Computed values

The reaction Hf(NMe2)4 → Hf(NMe2)3* + NMe2* (Hf(NMe2)4 = tetrakis(dimethylamido)hafnium) at a full inhibitor layer of butyltrihydroxysilane (bound by Si(nBu)(OH)3 → SiC4H11O3* + ½ H2; 5.4 per nm²) on bare Cu(111) surface (simulation cell cross-section 1.48 nm²) was studied in optB88-vdW//r2SCAN+rVV10 (remark: not checked against measurements; a surface atom is drawn up, over an unknown barrier; from a constrained structure, not a true saddle; its electronic state is in doubt; the reference layer relaxed to a lower form), where its ΔE_TS (vs. separated reactants) equals 2.79 eV and its activation barrier relative to the adsorbed state equals 3.51 eV. Within optB88-vdW//r2SCAN+rVV10, the reaction [C3H2N2]H* + Hf(NMe2)4 → [C3H2N2]Hf(NMe2)3* + HNMe2 (Hf(NMe2)4 = tetrakis(dimethylamido)hafnium) at a full inhibitor layer of imidazole (bound by imidazole → C3H3N2* + ½ H2; 6.1 per nm²), less one molecule per cell, on bare W(110) surface (simulation cell cross-section 1.48 nm²) (remark: not checked against measurements) is found to have a ΔE_TS (vs. separated reactants) of 0.11 eV, an activation barrier relative to the adsorbed state of 1.39 eV, a final-state energy with products adsorbed, relative to reactants at infinite separation of -0.25 eV and a ΔE_rxn (separated reactants → separated products) of -0.31 eV. Within rev-vdW-DF2//r2SCAN+rVV10, the reaction Ru(EtCp)2 → C14H17Ru* + H* (by C-H scission; Ru(EtCp)2 = bis(ethylcyclopentadienyl)ruthenium) at a full inhibitor layer of (tert-butyl)(dimethylamino)dimethylsilane (bound by SiMe2(tBu)(NMe2) → SiC8H20N* + ½ H2; 1.9 per nm²), less one molecule per cell, on bare Ru(0001) (1.57 nm² cell) (remark: not checked against measurements; an unconfirmed saddle; the inhibitors move aside, over an unknown barrier) is found to have a ΔE_TS (vs. separated reactants) of -1.02 eV, an activation barrier relative to the adsorbed state of 0.38 eV and a transition-state energy difference between the inhibited and uninhibited surfaces (inhibited − uninhibited, each at its best site) of 0.81 eV. Within ωB97M-V//r2SCAN+rVV10, the reaction O-H* + Ru(tmm)(CO)3 → O-Ru(CO)3(tmm·H)* (Ru(tmm)(CO)3 = tricarbonyl(trimethylenemethane)ruthenium) at a full inhibitor layer of benzoic acid (bound by PhCOOH + OH* → C7H5O2* + H2O; 3.4 per nm²), less one molecule per cell, on amorphous SiO2 with 4.1 OH per nm² (1.45 nm² cell) (remark: not checked against measurements; one patch of a glass that a learned potential made; the slab has a lower form) is found to have a ΔE_TS (vs. separated reactants) of 1.01 eV, an activation barrier relative to the adsorbed state of 1.90 eV, a transition-state energy difference between the inhibited and uninhibited surfaces (inhibited − uninhibited, each at its best site) of 0.88 eV and a final-state energy with products adsorbed, relative to reactants at infinite separation of 0.24 eV. Within rev-vdW-DF2//r2SCAN+rVV10, the reaction O-H* + HfCp(OMe)3 → O-Hf(C5H5)(OMe)2* + MeOH (HfCp(OMe)3 = (cyclopentadienyl)trimethoxohafnium) at a full inhibitor layer of aniline (bound by aniline + OH* → C6H6N* + H2O; 4.2 per nm²) on a-HfO2 with a surface OH coverage of 6.7 per nm² (simulation cell cross-section 1.19 nm²) (remark: not checked against measurements; a surface atom is drawn up, over an unknown barrier; an unconfirmed saddle; one patch of a glass that a learned potential made) is found to have a ΔE_TS (vs. separated reactants) of 1.59 eV, an activation barrier relative to the adsorbed state of 2.17 eV and a transition-state energy difference between the inhibited and uninhibited surfaces (inhibited − uninhibited, each at its best site) of 3.08 eV. Within optB88-vdW//r2SCAN+rVV10, the reaction [C6H6N]* + TiBr4 → Br* + [C6H6N]TiBr3 at a full inhibitor layer of aniline (bound by aniline → C6H6N* + ½ H2; 4.5 per nm²) on bare TiN(100) (1.78 nm² cell) (remark: not checked against measurements) is found to have a ΔE_TS (vs. separated reactants) of 1.60 eV and an activation barrier relative to the adsorbed state of 2.17 eV. Within rev-vdW-DF2//r2SCAN+rVV10, the reaction [C4H10O3P]* + Ru(tmm)(CO)3 → [C4H10O3P]Ru(tmm)(CO)2* + CO (Ru(tmm)(CO)3 = tricarbonyl(trimethylenemethane)ruthenium) at a full inhibitor layer of butylphosphonic acid (bound by BuPO3H2 + OH* → PC4H10O3* + H2O; 4.7 per nm²) on amorphous Ta2O5 with 4.7 OH per nm² (1.27 nm² cell) (remark: not checked against measurements; a higher saddle may lie on the way; from a constrained structure, not a true saddle; one patch of a glass that a learned potential made; the slab has a lower form) is found to have a ΔE_TS (vs. separated reactants) of 2.51 eV and an activation barrier relative to the adsorbed state of 2.95 eV. Within ωB97M-V//r2SCAN+rVV10, the reaction Mo(CO)6 → MoC6O6(NH2)* (in which the surface's Si-N bond parts, with what it took from the surface in brackets) at a full inhibitor layer of octylphosphonic acid (bound by OctPO3H2 + NH2* → PC8H18O3* + NH3; 4.3 per nm²), less one molecule per cell, on amorphous Si3N4 surface with 4.3 NH2 nm⁻² and 4.3 NH nm⁻² (simulation cell cross-section 1.16 nm²) (remark: not checked against measurements; from a constrained structure, not a true saddle; its edge-sharing tetrahedra may be unusually reactive; one patch of a glass that a learned potential made; the reference layer relaxed to a lower form; the slab has a lower form) is found to have a ΔE_TS (vs. separated reactants) of 4.02 eV, an activation barrier relative to the adsorbed state of 4.56 eV and a transition-state energy difference between the inhibited and uninhibited surfaces (inhibited − uninhibited, each at its best site) of 2.85 eV. The reaction [C4H9S]* + MoO2Cl2 → Cl* + [C4H9S]MoO2Cl at a full inhibitor layer of butanethiol (bound by BuSH → C4H9S* + ½ H2; 6.5 per nm²), less one molecule per cell, on pristine NiAl(110) (simulation cell cross-section 0.92 nm²) was studied in rev-vdW-DF2//r2SCAN+rVV10 (remark: not checked against measurements; from a constrained structure, not a true saddle; the products lie above the transition state; the reference layer relaxed to a lower form; the top may be a constrained point on the way into the layer), where its ΔE_TS (vs. separated reactants) equals -0.43 eV. The reaction [C2H3O2]* + MoCl5 → Cl* + [C2H3O2]MoCl4* at a full inhibitor layer of acetic acid (bound by AcOH + OH* → C2H3O2* + H2O; 5.7 per nm²) on wurtzite CoO(0001) with 5.7 bridging OH per nm² (a model of cobalt's native oxide) (1.40 nm² cell) was studied in rev-vdW-DF2//r2SCAN+rVV10 (remark: not checked against measurements; from a constrained structure, not a true saddle; its electronic state is in doubt; the top may be a constrained point on the way into the layer; this method nearly closes the oxide's gap), where its ΔE_TS (vs. separated reactants) equals 0.49 eV.